compound & symmetry & system & method & remark & formation energy E_f [eV] \\
\hline
HfTa2VC3 & R3m & point defect Hf_V^{×}, pure-element reservoirs, 28-atom supercell & DFT (PBEsol) & - & -0.55 \\
Ga5AlAsSb5 & P3m1 & point defect v_Sb^{×} (site 4 of 5), pure-element reservoirs, 36-atom supercell & DFT (PBEsol) & doubtful & 2.80 \\
Na3VBr6 & C2 & point defect Va_Br^{×} (site 2 of 3), pure-element reservoirs, 30-atom supercell & PET-OMat-S (machine-learned potential) & - & 1.69 \\
In4Al3AsSb6 & P1 & neutral As-on-In antisite (site 3 of 4), 28-atom cell, from the pure elements & DFT (r2SCAN) & - & 1.68 \\
Pt2SSe & P-4m2 & point defect v_Pt^{×}, pure-element reservoirs, 32-atom supercell & LAK & doubtful: it includes the strain energy of another functional's geometry & 2.12 \\
Sr2Au3Ga6 & P31m & point defect v_Sr^{×}, pure-element reservoirs, 33-atom supercell & r2SCAN+SOC & doubtful: it includes the strain energy of another functional's geometry & 3.36 \\
Ta2NbMoB4 & Amm2 & point defect v_B^{×} (site 1 of 3), pure-element reservoirs, 24-atom supercell & DFT (r2SCAN) & - & 2.33 \\
ScInGaN3 & C2 & neutral In vacancy (site 1 of 2), 36-atom cell, from the pure elements & DFT (LDA) & doubtful: it includes the strain energy of another functional's geometry & 4.70 \\
Sc4Co3Ga & P4/mmm & point defect v_Co^{×} (site 1 of 2), pure-element reservoirs, 32-atom supercell & PET-OMat-S (machine-learned potential) & - & 1.01 \\
AgCuHgSnTe4 & I-4 & neutral Hg vacancy, 32-atom cell, from the pure elements & DFT (PBEsol) & doubtful & 1.16 \\
LaTa6Sn6 & P6/mmm & neutral Sn vacancy (site 3 of 3), 26-atom cell, from the pure elements & DFT (r2SCAN) & - & 3.55 \\
CoPdGe4 & R-3m & point defect H_i^{×}, pure-element reservoirs, 24-atom supercell & DFT (r2SCAN) & - & 0.91 \\